DFT (r2SCAN) run on MgCdZnS3 (Cm) finished: ⟨d_NN⟩ (S site, 4-fold coordination) = 2.445 Å